DFT results

Q: What does r2SCAN+rVV10 give for tetragonal CdZnTe$_{2}$(100) [zincblende (110)]/trigonal Si$_{3}$N$_{4}$(10$\bar{1}$0)?
A: The interfacial work of separation is 1.07 J m⁻², the shortest film–substrate distance is 1.89 Å and the interfacial dipole shift is -0.273 eV.

Q: What does r2SCAN+rVV10 give for the PtTeSe bilayer?
A: The out-of-plane interlayer force constant per unit area is 65.6 GPa/nm, the tangential stiffness is 62.5 GPa/nm and the gap between the layers' outermost nuclei is 2.54 Å.

Q: What does r2SCAN+rVV10 with HSE06 band edges give for hexagonal Sr$_{3}$GaN$_{3}$(0001) with a trigonal TiTe$_{2}$(0001) overlayer (remark: this method failed a lab check: a barrier's change between two metals on one substrate)?
A: The electron injection barrier is 0.727 eV and the hole injection barrier is 0.694 eV.

Task: estimate the r2SCAN+rVV10 with HSE06 band edges result for Im-3m Fe(110) on P63mc AlN(10-10) (remark: this method failed a lab check: a barrier's change between two metals on one substrate).
Answer: electron injection barrier 2.75 eV and hole injection barrier 2.90 eV

Q: What does r2SCAN+rVV10 with HSE06 band edges give for a film of tetragonal GeO$_{2}$(100) on tetragonal MgH$_{2}$(100)?
A: The barrier height for holes going from the film to the substrate is -0.210 eV and the barrier height for electrons going from the substrate to the film is -1.34 eV.

Q: What does r²SCAN give for Hf$_{2}$Ta$_{2}$C$_{3}$ (space group R$\bar{3}$m)?
A: The incompressibility is 256 GPa.

Task: estimate the r²SCAN result for MgVO$_{2}$ (space group Fd$\bar{3}$m).
Answer: ΔH$_{f}$ -2.59 eV/atom

Task: estimate the r2SCAN+rVV10 result for α-CaF$_{2}$(111)/monoclinic Zn$_{2}$V$_{2}$O$_{7}$(110).
Answer: interfacial work of separation 0.865 J m⁻², shortest film–substrate distance 2.10 Å and interfacial dipole shift -0.996 eV

Task: estimate the r2SCAN+rVV10 result for cubic TiC(100)/hexagonal TaB$_{2}$(10$\bar{1}$2).
Answer: interfacial work of separation 3.91 J m⁻², shortest film–substrate distance 1.68 Å and ΔΦ (film relative to the substrate) 0.464 eV

Task: estimate the r2SCAN+rVV10 result for trigonal MgCl$_{2}$(0001)/trigonal BaMg$_{2}$Bi$_{2}$(0001).
Answer: interfacial work of separation 0.172 J m⁻², shortest film–substrate distance 3.29 Å and interfacial dipole shift -0.454 eV

Q: What does r²SCAN give for a TaB$_{2}$ contact on InAs(001)?
A: The interfacial energy per unit area (γ$_{int}$) is 1.33 J m⁻².

Task: estimate the r2SCAN+rVV10 result for orthorhombic Mo$_{2}$C(101)/trigonal La$_{2}$O$_{3}$(01$\bar{1}$1) (remark: this method failed a lab check: work of separation).
Answer: interfacial work of separation 1.90 J m⁻²

Q: What does r2SCAN+rVV10 give for Fm-3m Pt(110) on I4/mmm Pr2O2Te(103)?
A: The shortest film–substrate distance is 2.07 Å and the interfacial dipole shift is 1.75 eV.

Task: estimate the r2SCAN+rVV10 result for cubic TiN(100)/orthorhombic AlGaN$_{2}$(010) [wurtzite (10-10)], coincidence cell 2.
Answer: shortest film–substrate distance 1.96 Å and interfacial dipole shift -1.48 eV

Q: What does r2SCAN+rVV10 give for cubic Ir(110)/tetragonal WSi$_{2}$(101), coincidence cell 3?
A: The interfacial work of separation is 4.90 J m⁻², the shortest film–substrate distance is 2.21 Å and the ΔΦ (film relative to the substrate) is -0.0350 eV.

Q: What does r2SCAN+rVV10 with HSE06 band edges give for a film of cubic NaBr(100) on monoclinic As$_{2}$Te$_{3}$(100)?
A: The barrier height for holes going from the film to the substrate is -2.12 eV and the barrier height for electrons going from the substrate to the film is 2.55 eV.

Task: estimate the r2SCAN+rVV10 result for orthorhombic perovskite NdScO$_{3}$(101)/orthorhombic CsPbBr$_{3}$(010).
Answer: interfacial work of separation 1.12 J m⁻², shortest film–substrate distance 2.17 Å and interfacial dipole shift -2.03 eV

Task: estimate the r2SCAN+rVV10 result for tetragonal ZnGeP$_{2}$(100)/orthorhombic CdP$_{2}$(100).
Answer: interfacial work of separation 1.11 J m⁻², shortest film–substrate distance 2.29 Å and interfacial dipole shift 0.0262 eV

Task: estimate the r2SCAN+rVV10 result for Pna21 MgSiN2(010) on P3221 SiO2(10-10).
Answer: shortest film–substrate distance 1.68 Å

Q: What does r2SCAN+rVV10 give for tetragonal LaOCl(001)/double perovskite Ca$_{3}$WO$_{6}$(001)?
A: The interfacial work of separation is 0.669 J m⁻², the shortest film–substrate distance is 2.67 Å and the interfacial dipole shift is 1.30 eV.

Task: estimate the r2SCAN+rVV10 with HSE06 band edges result for B3 AlSb(100) with a cubic ScPt$_{3}$(100) overlayer (remark: this method failed a lab check: a barrier's change between two metals on one substrate).
Answer: electron injection barrier 1.31 eV and hole injection barrier 0.245 eV

Task: estimate the r2SCAN+rVV10 with HSE06 band edges result for a film of B1 LiH(100) on tetragonal BaSrTi$_{2}$O$_{6}$(110) [perovskite (100)].
Answer: barrier height for holes going from the film to the substrate 1.92 eV and barrier height for electrons going from the substrate to the film 2.58 eV

Task: estimate the PBEsol result for TiTa$_{3}$V$_{8}$B$_{8}$C$_{4}$ (space group Cmmm).
Answer: total magnetic moment per atom 0.00 μB/atom

Task: estimate the r2SCAN+rVV10 with HSE06 band edges result for Mo$_{0.75}$W$_{0.25}$Te$_{2}$/ZrS$_{2}$ bilayer (remark: unreliable, as it has next to no gap; this method failed a lab check: barrier for holes).
Answer: barrier height for holes going from the bottom layer to the top layer -1.82 eV

Task: estimate the r2SCAN+rVV10 result for Cmcm FeAl6(001) on Pmn21 AgCu2PS4(010) (remark: this method failed a lab check: work of separation).
Answer: interfacial work of separation 1.64 J m⁻²

Q: What does r2SCAN+rVV10 give for hexagonal MoSe$_{2}$(0001)/trigonal Ag$_{2}$BaS$_{2}$(0001)?
A: The interfacial work of separation is 0.504 J m⁻², the shortest film–substrate distance is 2.86 Å and the interfacial dipole shift is -0.321 eV.

Q: What does r2SCAN+rVV10 give for face-centered cubic Al(100)/B1 LiF(100) (remark: this method failed a lab check: work of separation)?
A: The interfacial work of separation is 0.295 J m⁻².

Q: What does r2SCAN+rVV10 with HSE06 band edges give for Cmcm La3TaO7(001) on Pm-3m SrTiO3(110)?
A: The barrier height for holes going from the film to the substrate is -0.287 eV and the barrier height for electrons going from the substrate to the film is 1.31 eV.

Task: estimate the r2SCAN+rVV10 result for ζ-Fe2N-type V$_{2}$C(010)/trigonal CaCd$_{2}$As$_{2}$(0001) (remark: this method failed a lab check: work of separation).
Answer: interfacial work of separation 2.05 J m⁻²

Q: What does r2SCAN+rVV10 with HSE06 band edges give for WTe$_{2}$/HfSe$_{2}$ bilayer (remark: unreliable, as it has next to no gap; this method failed a lab check: barrier for holes)?
A: The barrier height for holes going from the bottom layer to the top layer is -1.06 eV.

Task: estimate the r2SCAN+rVV10 with HSE06 band edges result for R-3m NaInS2(10-14) on R-3m NaHoS2(10-14) (remark: 4f levels left out).
Answer: barrier height for holes going from the film to the substrate 0.119 eV and barrier height for electrons going from the substrate to the film -0.187 eV

Task: estimate the r2SCAN+rVV10 result for tetragonal PrOBr(001)/cubic Si(100).
Answer: shortest film–substrate distance 2.54 Å and interfacial dipole shift -0.442 eV